First-principles data

DFT-r2SCAN run on triclinic Zr15SiO32 [P1] finished: net spin moment = 0.00 μB/atom
r²SCANh run on triclinic Bi23GaGe2O40 [P1] finished: net spin moment = 0.00 μB/atom
r²SCAN+U run on Sr7Cu8MgO16 [Cm] finished: net spin moment = 0.00 μB/atom
DFT-r2SCAN run on triclinic TlCu7Ga8O16 [P1] finished: net spin moment = 0.00 μB/atom
DFT-HSE06 run on In2Mo3O12 [Pbcn] finished: net spin moment = 0.00 μB/atom
DFT-PBEsol run on B20 chromium monogermanide finished: net spin moment = 0.36 μB/atom
DFT-r2SCAN run on orthorhombic Ag2GeTe2S [Cmc2_1] finished: net spin moment = 0.00 μB/atom
r²SCAN+rVV10 run on Ca5Sb3 [P63/mcm] (remark: the magnetic order is undecided) finished: net spin moment = 0.12 μB/atom
DFT-r2SCAN run on HfMo2O8 [P213] finished: net spin moment = 0.00 μB/atom
DFT-r2SCAN run on tetragonal RuPt8 [I4/mmm] finished: net spin moment = 0.62 μB/atom
r²SCAN+U run on triclinic Li16Fe8CrB7O32 [P1] finished: net spin moment = 0.00 μB/atom
DFT-r2SCAN run on cubic Ti6PdGaN2 [Fm-3m] (remark: the magnetic order is undecided) finished: net spin moment = 0.17 μB/atom